r2SCAN meta-GGA run on CrV₂B₆ [#191] finished: heat of formation = -0.64 eV atom⁻¹
r2SCAN meta-GGA run on CsAuSn2 [Fd-3m] finished: heat of formation = -0.32 eV atom⁻¹
r2SCAN+rVV10 run on BiGaO₅C [#14] finished: heat of formation = -1.68 eV atom⁻¹
r2SCAN meta-GGA run on Nb7Ge [P21/m] finished: heat of formation = -0.18 eV atom⁻¹
r2SCANh run on InRbSiO₄ [#148] finished: heat of formation = -2.29 eV atom⁻¹
r2SCAN+U run on MnFeIn2O6 [P31m] finished: heat of formation = -1.89 eV atom⁻¹
r2SCAN meta-GGA run on BaGeO₂ [#2] finished: heat of formation = -2.28 eV atom⁻¹
r2SCAN+rVV10 run on SnTe₂ [#164] finished: heat of formation = -0.14 eV atom⁻¹
r2SCAN+rVV10 run on Mg₅SiP₂ [#12] finished: heat of formation = -0.54 eV atom⁻¹
r2SCAN meta-GGA run on TcSrO₃ [#36] finished: heat of formation = -2.38 eV atom⁻¹
GGA-PBEsol run on Ni₁₁Sb [#164] finished: heat of formation = -0.02 eV atom⁻¹
r2SCAN+rVV10 run on VGa₂CoTe₆ [#156] finished: heat of formation = -0.31 eV atom⁻¹
r2SCAN meta-GGA run on Rh₂FeTi [#225] finished: heat of formation = -0.53 eV atom⁻¹
HSEsol run on SmK₃Sb₂ [#122] finished: heat of formation = -0.68 eV atom⁻¹
r2SCAN+rVV10 run on OsSbO5 [P21/c] finished: heat of formation = -1.29 eV atom⁻¹
r2SCAN meta-GGA run on V₈La₇O₂₄ [#1] finished: heat of formation = -3.24 eV atom⁻¹
r2SCAN meta-GGA run on FeMnZr [#38] finished: heat of formation = -0.14 eV atom⁻¹
r2SCAN meta-GGA run on MoCa₂O₅ [#14], non-spin-polarized finished: heat of formation = -2.81 eV atom⁻¹
r2SCAN meta-GGA run on Pd₃Mg₂F₁₅ [#2] finished: heat of formation = -2.18 eV atom⁻¹
r2SCAN meta-GGA run on NbHf₂O₆ [#14] finished: heat of formation = -3.41 eV atom⁻¹
r2SCAN meta-GGA run on In₂Zn₃O₄ [#166] finished: heat of formation = -1.20 eV atom⁻¹
r2SCAN meta-GGA run on W₃N₅ [#63] finished: heat of formation = -0.36 eV atom⁻¹
r2SCAN meta-GGA run on Sc₂CuO₄ [#19] finished: heat of formation = -2.86 eV atom⁻¹
r2SCAN+rVV10 run on Cu₅O₄F [#11] finished: heat of formation = -0.87 eV atom⁻¹